Compound; Case; Method; Remark; Result
AlN(0001), with three F for every four top Al atoms; "C atom (bonded to O and 2 C; one of 2 alike) of intact adsorbed acetylacetone (enol), coverage 1.00 per nm²"; r²SCAN on r²SCAN+rVV10 geometries; "the slab has an unscreened polarization field; a bond of the surface opens"; Bader charge of C (ground state) 0.80 e
hydroxylated (001) surface of anatase TiO2 with 4.7 terminal OH groups per nm²; "C atom (in C4H9O; bonded to 3 H and C; one of 3 alike) of the adsorbed product of the step OH* + tBuOH → OtBu* + H2O, coverage = 0.78/nm2"; r²SCAN on r²SCAN+rVV10 geometries; "the real surface's full reconstruction is left out; the product may have lower forms"; "Bader charge of C (ground state) -0.03 e; Bader charge of C (with the core hole, counting its charge) -1.13 e; adsorbate's gain of Bader electrons with the core hole (which overstates the charge transfer) 0.16; range of the initial-state C 1s shifts over the like atoms (highest less lowest) 0.13 eV"
chlorinated α-Al2O3(0001) slab with a terminal Cl density of 5.1 nm⁻² and a bridging OH density of 5.1 nm⁻²; "C atom (in C4H10AlO; bonded to 3 H and C; 1.4 Å above the adsorbate-free surface's top heavy atom) of the adsorbed product of the step O-H* + AlMe2(OiPr) → O-AlMe(OiPr)* + CH4, coverage = 0.73/nm2"; r²SCAN on r²SCAN+rVV10 geometries; the product may have lower forms; "Bader charge of C (ground state) 0.08 e; Bader charge of C (with the core hole, counting its charge) -1.10 e; adsorbate's gain of Bader electrons with the core hole (which overstates the charge transfer) 0.12"
hydroxylated wz-ZnO(0001) (5.6 μ-OH nm⁻²); "C atom (in C6H18HfN3; bonded to 3 H and N; one of 6 alike) of the adsorbed product of the step O-H* + Hf(NMe2)4 → O-Hf(NMe2)3* + HNMe2, coverage = 0.92/nm2"; r²SCAN on r²SCAN+rVV10 geometries; "the slab has an unscreened polarization field; the product may have lower forms"; "Bader charge of C (ground state) 0.44 e; range of the initial-state C 1s shifts over the like atoms (highest less lowest) 0.47 eV"
4H-silicon carbide; carbon-boron pair (CSi–BSi), 4H polytype, +1 charge state, Si site with 4 C neighbors at 1.88–1.89 Å; r2SCAN; -; "Bader charge of C (one atom 1.5 Å from the defect's centre) -1.21 e; Bader charge of C (one atom 1.7 Å from the defect's centre) 0.05 e; Bader charge of C (mean over 2 atoms 2.1 Å from the defect's centre) -2.59 e; Bader charge of C (mean over 2 atoms 2.4 Å from the defect's centre) -1.94 e; Bader charge of Si (mean over 2 atoms 2.5 Å from the defect's centre) 2.69 e; Bader charge of Si (mean over 2 atoms 2.8 Å from the defect's centre) 2.70 e"
Si3N4(0001) (β phase, NH2: 6.0 nm⁻², NH: 6.0 nm⁻²); "C atom (in a molecule with no bond to the surface; bonded to 2 H, N and C; one of 4 alike) of intact adsorbed SiH2(NEt2)2, coverage = 0.67/nm2"; r²SCAN on r²SCAN+rVV10 geometries; -; "Bader charge of C (ground state) 0.41 e; Bader charge of C (with the core hole, counting its charge) -0.74 e; adsorbate's gain of Bader electrons with the core hole (which overstates the charge transfer) 0.06; range of the initial-state C 1s shifts over the like atoms (highest less lowest) 0.18 eV"
clean NiSi(010) (Pnma setting, b the shortest axis); C atom (bonded to H and 2 C) of intact adsorbed CpH, coverage = 0.89/nm2; r²SCAN on r²SCAN+rVV10 geometries; "the thin slab distorts; the surface is metastable, as it has a lower form"; "Bader charge of C (ground state) -0.09 e; Bader charge of C (with the core hole, counting its charge) -1.21 e; adsorbate's gain of Bader electrons with the core hole (which overstates the charge transfer) 0.70"
adsorbate-free Pt (111) facet; "C atom (bonded to 3 F and C; C-F 1.34 Å, C-C 1.53 Å) of intact adsorbed hexafluoroacetylacetone (enol), coverage = 0.94/nm2"; r²SCAN on r²SCAN+rVV10 geometries; -; "Bader charge of C (ground state) 1.88 e; Bader charge of C (with the core hole, counting its charge) 0.85 e; adsorbate's gain of Bader electrons with the core hole (which overstates the charge transfer) 0.63"
Ir(111)-(2×2) with 0.25 ML of O in fcc sites; "C atom (in C4H12N2Si; bonded to 3 H and N; one of 4 alike) of reacted SiH2(NMe2)2 (split into C4H12N2Si (on Ir and O), H (on O) and H (on Ir)), coverage = 0.98/nm2"; r²SCAN on r²SCAN+rVV10 geometries; other products may be lower; "Bader charge of C (ground state) 0.38 e; range of the initial-state C 1s shifts over the like atoms (highest less lowest) 0.41 eV"
hydrogen-passivated Si(100)-2×1 surface with a single H on every dimer atom; "C atom (in C2HCoO2; bonded to O and Co; one of 2 alike) of the adsorbed product of the step Si-H* + CoCp(CO)2 → Si-Co(CO)2* + CpH, coverage = 0.85/nm2"; r²SCAN on r²SCAN+rVV10 geometries; the product may have lower forms; "Bader charge of C (ground state) 0.94 e; range of the initial-state C 1s shifts over the like atoms (highest less lowest) 0.09 eV"
(111) surface of TiN with a full oxygen overlayer where the next nitrogen layer would lie and hydrogen on every third oxygen atom; "C atom (in C2H5Zn; bonded to 3 H and C) of the adsorbed product of the step O-H* + ZnEt2 → O-ZnEt* + C2H6, coverage = 1.08/nm2"; r²SCAN on r²SCAN+rVV10 geometries; "an idealized termination; the product may have lower forms"; Bader charge of C (ground state) -0.03 e